Calculated properties

r2SCAN gives tetragonal SrPdIn₆ in P4/mmm, No. 123 a shear modulus of 21 GPa and a Young's modulus of 55 GPa.
r2SCAN gives orthorhombic Mg₃Pd₃Au₂ in Pmmm, No. 47 a shear modulus of 51 GPa and a Young's modulus of 134 GPa.
r²SCAN+U+rVV10 gives columbite-type NiV₂O₆ a shear modulus of 80 GPa and a Young's modulus of 209 GPa.
r2SCAN gives orthorhombic YNiAl₃ in Pnma, No. 62 a shear modulus of 66 GPa and a Young's modulus of 163 GPa.
r²SCAN+U+rVV10 predicts that cubic Cs₂MnCl₆ in Fm3̄m, No. 225 has a shear modulus of 9 GPa and a Young's modulus of 22 GPa.
r²SCAN+rVV10 gives monoclinic SnSe₂ in P2₁/c, No. 14 a shear modulus of 7 GPa and a Young's modulus of 17 GPa.
r2SCAN predicts that triclinic Ag₂VO₂(AsO₄) in P1̄, No. 2 has a shear modulus of 23 GPa and a Young's modulus of 62 GPa.
r2SCAN gives tetragonal CaZr₄N₅ in I4/m, No. 87 a shear modulus of 163 GPa and a Young's modulus of 396 GPa.
r2SCAN predicts that triclinic Bi₃Ta₁₂WO₃₆ in P1, No. 1 has a shear modulus of 72 GPa and a Young's modulus of 173 GPa.
r²SCAN+rVV10 gives orthorhombic La₂SnSe₅ in Pbam, No. 55 a shear modulus of 33 GPa and a Young's modulus of 86 GPa.
r²SCAN+rVV10 gives tetragonal PtTe in P4₂/m, No. 84 a shear modulus of 27 GPa and a Young's modulus of 75 GPa.
r²SCAN+D4 gives TbB in Cmcm a shear modulus of 47 GPa and a Young's modulus of 114 GPa.